First-principles data

With r²SCAN, we obtain for AuMgSr [Pnma] a formation energy of -0.6 eV/atom.

Calculations on Pt substituting for Ni in Ni2Si3 [P63/mmc] (1 in 12) with vdW-DF2 yield a DOS near EF (about ±0.4 eV) of 0.272 states/eV per atom.

With GGA-PBEsol, we obtain for inverse Heusler AlFeMn2 (remark: doubtful) a Debye temperature from elastic constants of 501.7 K.

Calculations on a neutral Co-on-Sb antisite (9-fold site) in Nb4Co5Sb5 [I-4] (28-atom cell) with r²SCAN yield a mean outward displacement of first-shell atoms from the defect site of -0.063 Å and a maximum displacement of a host atom from its unrelaxed position of 0.196 Å.

With MACE-MPA-0 (machine-learned potential), we obtain for the (110) surface of Li2CdTl [F-43m] (9.5 Å film) a surface energy σ of 0.5 J/m².

Calculations on a (001) film of MgRuO4 (about 10 Å thick (on the ordered crystal's own axes), with S for the outermost O) with r²SCAN (remark: doubtful) yield a work function φ of 5.8 eV.

Calculations on the (0001) surface of YMg2As2 [P-3m1] (13.7 Å film) with optB88-vdW yield a DOS near EF (about ±0.2 eV) of 0.448 states/eV per atom.

With HSE06+D3, we obtain for a two-dimensional structure of InAgP2Se6 [P-31c] (1 layer) an electron affinity (EA) of 4.1 eV.

Calculations on the (11-20) surface of Ga2Cu2ScMg [P-3m1] (4.2 Å film) with r²SCAN yield a DOS near EF (about ±0.2 eV) of 0.590 states/eV per atom.

Calculations on Ni substituting for Fe (site 2 of 3) in Fe3Co [C2/m] (1 in 24) with GGA-PBEsol yield a lattice constant a of 5.614 Å, a unit-cell edge length b of 11.18 Å, a lattice parameter c of 2.800 Å, an average of the 8 shortest interatomic distances from the doping site of 2.440 Å and a relative change in volume per atom of -0.077 %.

Calculations on the (110) surface of Pt4Ni [I4/m] (12.9 Å film) with r²SCAN yield a DOS near EF (about ±0.2 eV) of 1.214 states/eV per atom, a spin polarization near EF of -22.99 % and a largest single-site spin moment (m_max) of 1.090 Bohr magnetons.

With HSE, we obtain for a platinum substitutional on copper in CdCu2GeTe4 [I-42m] (1 in 8) a calculated largest spacing between adjacent energy levels near the Fermi level of 0.224 eV and a calculated energy of the lowest unoccupied state relative to the highest occupied state of 0.000 eV.

With AM05, we obtain for Ag3Pt [Pm-3m] (remark: doubtful) a DOS near EF (about ±0.4 eV) of 0.305 states/eV per atom.

With GGA-PBEsol, we obtain for a cadmium substitutional on gadolinium in GdVO4 (gadolinium vanadate) [I41/amd] (1 in 6) a net magnetic moment of the simulation cell (spin only) of 34 Bohr magnetons and a largest single-site spin moment (m_max) of 6.802 Bohr magnetons.

With GGA-PBEsol, we obtain for Ir5Mn [Cmmm] a longitudinal wave velocity of the polycrystalline aggregate of 5.575 km s⁻¹, a transverse sound velocity vt of the polycrystalline aggregate of 3.301 km s⁻¹ and a Debye temperature from elastic constants of 455.6 K.

Calculations on a neutral cesium interstitial in Cs2As3 [Fmmm] (30-atom cell) with HSE yield a calculated largest spacing between adjacent energy levels near the Fermi level of 0.769 eV and a calculated energy of the lowest unoccupied state relative to the highest occupied state of 0.000 eV.

Calculations on the (311) surface of Tl3Ca [Pm-3m] (5.7 Å film) with GGA-PBEsol (remark: doubtful: the cells may differ in a second way, such as a distortion that only some of them made, so their differences needn't come from the stated change) yield a surface energy σ of 0.5 J/m².

With r2SCAN+SOC, we obtain for the (11-20) surface of Sr2AsCl [R-3m] (6.7 Å film) an electron affinity (EA) of 2.6 eV.

With HSE, we obtain for Ru substituting for Y in Y2BiO2 [I4/mmm] (1 in 10) a DOS near EF (about ±0.4 eV) of 0.132 states/eV per atom, a spin polarization near EF of -5.28 %, a net magnetic moment of the simulation cell (spin only) of 2.007 Bohr magnetons and a largest single-site spin moment (m_max) of 1.397 Bohr magnetons.

With GGA-PBEsol, we obtain for a neutral missing palladium atom in PdCoO3 [R-3] (40-atom cell, from the pure elements) an E_f of -0.1 eV.

With r2SCAN+rVV10, we obtain for a neutral missing silicon atom (site 2 of 2) in NiZr2Si3 [Fmmm] (24-atom cell, from the pure elements) an E_f of 2.0 eV.

Calculations on V4In2CN [P-3m1] with r²SCAN yield an atomic volume of 13 Å³ per atom.

Calculations on a neutral Ge-on-Mo antisite (next to 2 Ti) in TiMo5Ge2 [P-4m2] (32-atom cell) with GGA-PBEsol yield a DOS near EF (about ±0.4 eV) of 0.511 states/eV per atom.

With r²SCAN, we obtain for Mn4C [Pm-3m] a DOS near EF (about ±0.4 eV) of 0.756 states/eV per atom, a spin polarization near EF of -28.68 % and a largest single-site spin moment (m_max) of 3.930 Bohr magnetons.

Calculations on the (11-20) surface of PbRaTeO6 [P312] (11.0 Å film) with HSE yield a calculated band gap Eg of 3.2 eV.

Calculations on the (010) surface of Ga2ZnSr [Cmcm] (10.6 Å film) with r²SCAN yield a mean nearest-neighbour distance of 2.743 Å, a film thickness measured between the outermost atomic centers of 9.410 Å and a minimum interatomic distance of 2.502 Å.

With mBEEF, we obtain for a neutral missing barium atom (next to 5 Ag and 2 Ga) in GaAg3Ba4 [Pmm2] (32-atom cell) a DOS near EF (about ±0.4 eV) of 0.783 states/eV per atom.

With PBEsol+DMFT, we obtain for RhMnTiGe [F-43m] a calculated band gap Eg of 0.0 eV.

Calculations on the (100) surface of PdNb [C2/m] (13.6 Å film) with MS1 (remark: doubtful: it includes the strain energy of another functional's geometry) yield a surface energy σ of 2.0 J/m².

With r2SCAN+D3(BJ)-ATM, we obtain for the (101) surface of GaKPo2 [I4/mcm] (11.0 Å film) a surface energy σ of 0.4 J/m².

Calculations on a tellurium substitutional on sulfur in CuAg2SbS4 [I-42m] (1 in 16) with mBEEF (remark: doubtful: it includes the strain energy of another functional's geometry) yield a substitution energy of 0.4 eV.

Calculations on a ruthenium substitutional on indium (6-fold site) in In3S4 [I41/amd] (1 in 12) with r²SCAN (remark: doubtful: it includes the strain energy of another functional's geometry) yield a substitution energy of -0.7 eV.